Calculations on amorphous indium gallium zinc oxide (In:Ga:Zn = 5:1:6 in atomic ratio) with interstitial hydrogen (site-averaged (n = 7), hydroxyl O bound to 1 In and 2 Zn) with HSE06 hybrid DFT (remark: a learned potential made the glass; not checked against measurements) yield a minimum one-hop energy barrier, proton to another O atom, q = +1 of 0.78 eV. With DFT-LDA, we obtain for wurtzite Al0.83Sc0.17N with In on 12.5% of the cation sites (stress-free, one quasi-random Al34Sc8In6N48 cell, single domain) (remark: not checked against measurements) an elastic constant C$_{11}$ of 319 GPa, an elastic constant C$_{12}$ of 146 GPa, an elastic constant C$_{13}$ of 127 GPa, an elastic constant C$_{33}$ of 270 GPa and an elastic constant C$_{44}$ of 92 GPa. With HSE06 on r2SCAN geometries, we obtain for an O atom (bonded to 1 Ga and 2 Zn; 2.56 Å from the defect) at an O vacancy (charge 0; the missing O was bonded to 1 In, 1 Ga and 2 Zn; nearest metals Ga at 1.8 Å, In at 2.3 Å, Zn at 2.5 Å, Zn at 2.5 Å and Zn at 3.2 Å) in amorphous InGaZnO$_{4}$ (remark: such values missed their lab check; a learned potential made the glass) a ¹⁷O quadrupole coupling C_Q (eQV_zz/h) of 4.76 MHz. With rev-vdW-DF2, we obtain for the elementary step CH$_{2}$CHCH$_{2}$* → CH$_{2}$CH* + CH$_{2}$* on Ni-terminated δ-phase Ni$_{2}$Si(100) (b < a < c setting) (remark: this method missed its lab check) an activation energy from the adsorbed reactant of 1.21 eV. With HSE06 on r2SCAN+rVV10 geometries, we obtain for non-polar orthorhombic (Pbcn) HfO2 (clamped to the polar phase's (011) plane at +3% biaxial strain, in its own lowest orientation) (remark: not checked against measurements) an energy relative to the polar o-phase (Pca2_1) film of -12.2 meV per formula unit. With HSE06 on r2SCAN+rVV10 geometries, we obtain for a slab model of the tetragonal Hf$_{0.5}$Zr$_{0.5}$O$_{2}$ (110) surface (P42/nmc, free-standing, 6 cation layers) (indexed with a = 3.6 Å, b = 3.6 Å, c = 5.2 Å, Hf and Zr on alternating planes, each surface with 2 NH in place of O per 26 Å²) (remark: this method missed its lab check; it may have no barrier to the lower form; sensitive to the arrangement of H; only metastable; the k-mesh can miss a band edge) a bulk-referenced ionization potential (average of the two surfaces) of 6.70 eV. With r2SCAN meta-GGA, we obtain for Li on Ag's site at the coherent twin boundary on (111) in Ag (space group Fm-3m) (remark: not checked against measurements) a ΔE$_{seg}$ (site adjacent to the fault plane, nearest position, negative = segregation favored) of -0.004 eV. Calculations on a C-on-Al substitution in α-aluminum oxide (space group R$\bar{3}$c, No. 167) (charge +2, spin 1/2, about C1 symmetry, nucleus: Al with 6 O at 1.83 to 1.97 Å, 1.86 Å from the atom with the most spin) with r2SCAN on HSE06 geometries yield a quadrupole coupling constant C$_{Q}$(²⁷Al) of -2.04 MHz and a site spin magnetisation (Voronoi-cell integration) of -0.007 electrons.